Calculated properties

We ran r2SCAN+D3(BJ) on In$_5$Ga$_2$Sb$_3$As$_4$ [R3m] (under uniaxial strain of -3.6% in the [0001] direction) and found that its energy relative to the unstrained cell is 11.24 meV/atom and its uniaxial stress, positive in tension is -3.345 GPa.
We ran GFN1-xTB (tight binding) on SnGe [R-3m] (biaxial ε$_∥$ = +2%, (0001) plane) and found that its energy relative to the unstrained cell is 5.447 meV/atom and its mean in-plane stress, positive in tension is 1.478 GPa.
We ran MACE-MPA-0 (machine-learned potential) on MgGa2Se2Te2 [C2] (+2% biaxial strain in the (100) plane) and found that its energy relative to the unstrained cell is 3.391 meV/atom and its mean in-plane stress, positive in tension is 0.887 GPa.
When BaAsF [Cmcm] (biaxial ε$_∥$ = -2%, (001) plane) is calculated with rev-vdW-DF2, the energy relative to the unstrained cell is 6.213 meV/atom and the mean in-plane stress, positive in tension is -2.170 GPa.
When Ga$_3$AlAs$_2$Sb$_2$ [Pmm2] (under biaxial strain of +1.6% in the (100) plane, other dimensions fixed) is calculated with DFT (PBEsol), the energy relative to the unstrained cell is 5.296 meV/atom and the mean in-plane stress, positive in tension is 1.973 GPa.
When Pt$_6$CdAg$_3$ [Pm] (biaxial ε$_∥$ = +1.5%, (010) plane) is calculated with HSE06 hybrid DFT (remark: doubtful), the energy relative to the unstrained cell is 6.745 meV/atom.
When TiSi$_3$C$_4$ [P3m1] (under uniaxial strain of +1.6% in the [0001] direction) is calculated with MS-B86bl, the energy relative to the unstrained cell is 3.707 meV/atom and the uniaxial stress, positive in tension is 6.742 GPa.
We ran MS1 on ScAl$_5$N$_6$ [P-4m2] (biaxial ε$_∥$ = -0.8%, (110) plane) and found that its energy relative to the unstrained cell is 1.288 meV/atom and its mean in-plane stress, positive in tension is -2.077 GPa.
We ran r2SCAN+D3(BJ) on HfSn$_2$S$_4$Se$_2$ [Cm] (biaxial ε$_∥$ = -2.4%, (001) plane) and found that its energy relative to the unstrained cell is 13.71 meV/atom and its mean in-plane stress, positive in tension is -3.941 GPa.
When Ag$_3$SbO$_4$ [P-43n] (under uniaxial strain of -2% in the [110] direction) is calculated with HSE06 hybrid DFT, the energy relative to the unstrained cell is 0.450 meV/atom and the uniaxial stress, positive in tension is -0.544 GPa.
We ran r2SCAN meta-GGA on SrCu$_2$Te$_2$ [I4/mmm] (under uniaxial strain of +1.2% in the [100] direction) and found that its energy relative to the unstrained cell is 0.996 meV/atom and its uniaxial stress, positive in tension is 1.082 GPa.
When Rb$_2$HfBr$_4$I$_2$ [C2/m] (under uniaxial strain of -2.4% in the [010] direction) is calculated with PET-OMat-S (machine-learned potential), the energy relative to the unstrained cell is 0.858 meV/atom and the uniaxial stress, positive in tension is -0.295 GPa.